With DD-PBE0 on HSE06 geometries, we obtain for a defect pair of a Ta substitutional on Hf and an Y substitutional on Hf (TaHf–YHf) in monoclinic HfO2 (#14) (charge -1, spin 1/2, about C1 symmetry, nucleus: Ta with 7 O at 2.00 to 2.24 Å, part of the defect and with the most spin) (remark: transition-metal guests' couplings missed their lab check; the orbital term is left out, and may be large; the isotropic part lacks core polarization) a tantalum-181 axial hyperfine constant (A∥ − a)/2 of -70.9 MHz. With ωB97X-D3(BJ), we obtain for the gas-phase reaction between RuF5 and GeH3 yielding RuF4 and GeH3F by abstraction a reaction entropy ΔSr (298 K, 1 bar) of 4.7 J/(mol K) and a ΔZPE of reaction of 6.1 kJ mol⁻¹. Calculations on a short-circuited TiN(111)/Hf0.5Zr0.5O2(001)/TiN(111) capacitor with a polar Pca2_1 film and Ti-terminated electrodes (8 cation planes thick, ordered alloy, rock-salt TiN strained to fit the film, single domain, polarization counted from cubic fluorite, with Si in place of all the outermost cations at its top interface, polarized toward the top interface, at the interface that the polarization points away from) with r2SCAN+rVV10 (remark: not checked against measurements; an interface reacted) yield a number of contacts from film O to electrode Ti, normalized by interface area of 22.7 per nm², a closest O(film)···Ti(electrode) contact of 2.08 Å, an average O(film)–Ti(electrode) contact distance of 2.16 Å, a number of contacts from film Zr to electrode Ti, normalized by interface area of 13.9 per nm², a closest Zr(film)···Ti(electrode) contact of 2.90 Å and an average Zr(film)–Ti(electrode) contact distance of 3.46 Å. With HSE06, we obtain for the Pt interstitial (Pt_i) in cubic SrTiO3 (#221) (remark: a lower state may be missing; a further charge may be stable; this method missed its lab check) a q_min (lowest stable charge state) of 0.00 e. With PBEsol, we obtain for a single N adatom on Rh(110) a nearest-neighbor Rh distance at the lowest-energy site of 1.94 Å, a vertical adatom height in the most favourable adsorption site, referenced to the clean surface's outermost atom of 0.20 Å, a q_Bader at the most stable adsorption site of -0.75 e and a magnitude of the adatom's Hirshfeld magnetic moment (spin only) at the lowest-energy site of 0.00 μB. With HSE06, we obtain for an O vacancy near the interface of amorphous SiO2 on β-Ga2O3(-201) (5.7 Å into the amorphous SiO2 from interface 1, at a site bonded to 2 Si) (remark: one site in one model) a net spin polarization N↑ − N↓ in charge state +1 of 1 μB, a minimum Si–Si distance across the vacancy (q = +1) of 3.04 Å and a largest Hirshfeld-projected spin on any one atom, an Si atom, charge state +1 of 0.33 μB. Calculations on a Pd substitutional on Al (PdAl) in AlN (charge +2, spin 1/2, about Cs symmetry, nucleus: Al with 4 N at 1.86 to 1.90 Å, 3.21 Å from the atom with the most spin, mean of 2 alike) with DD-PBE0 on HSE06 geometries (remark: the isotropic part lacks core polarization) yield a ²⁷Al Fermi contact coupling A_iso of -4.04 MHz and a ²⁷Al dipolar hyperfine coupling b (A∥ = a_iso + 2b) of 1.63 MHz. Calculations on Li at the coincidence interface of Cu(111) with Ru(0001) (one solute atom per 0.72 nm², matched at 13:12 surface cells, rotated by 16.1°, Ru strained by -2.7% and -2.7%) with PBEsol (remark: not checked against measurements; an idealized interface, with no sites tried inside the Ru) yield a solute binding energy at the most stable site relative to a substitutional site in bulk Cu, negative if bound of -0.13 eV. Calculations on interstitial Ag in BN (F-43m) with r2SCAN (remark: the guest may have taken a host atom's site; may be far off, from a poor partition) yield a Bader charge of the Ag atom in charge state +1 of 0.67 e and a Bader charge of the Ag atom in charge state -1 of 0.54 e. Calculations on a Zn atom (bonded to 3 O and 1 H; to 4 O without the defect; 1.68 Å from the defect) at interstitial H (charge -1; as H on metal; nearest metals Zn at 1.7 Å, Zn at 1.7 Å, Zn at 2.6 Å, In at 2.6 Å and In at 3.3 Å) in amorphous In-Zn oxide (In:Zn = 1:5) with LAK on r2SCAN geometries (remark: such values missed their lab check; a learned potential made the glass; usually not the lowest form at this charge) yield a C_Q(⁶⁷Zn) of 10.4 MHz. With LDA on r2SCAN+rVV10 geometries, we obtain for a slab model of the orthorhombic Pca21 Hf0.5Zr0.5O2 (010) surface (free-standing, 6 cation layers) (polar axis c, Hf and Zr in alternate planes, 2×1 cell, bare, doped with 2 Y for Hf and 1 O vacancy per 53 Å² cell, dopants in the second cation layer) (remark: the same calculation in r2SCAN+rVV10 missed its lab check; includes a move of the O vacancy to the surface; includes a rearrangement of a face with the dopants in the middle) a segregation energy ΔE_seg (zero for Y at the film centre, negative = more stable) of 0.077 eV per Y. Calculations on the reaction SiH3N(C(CH3)(NCH(CH3)2))(CH(CH3)2)* → iPr-amd* + SiH3* on Si-terminated CoSi2(111) (iPr-amd: N,N'-diisopropylacetamidinate) with harmonic transition-state theory on optB88-vdW//rev-vdW-DF2 (remark: the same calculation in rev-vdW-DF2 missed its lab check on barriers; a lower, chelated state may have been missed) yield a log10 of the forward rate constant in s⁻¹ at 200 °C of 4.7, a log10 of the forward rate constant in s⁻¹ at 300 °C of 6.1 and a log10 of the forward rate constant in s⁻¹ at 400 °C of 7.1.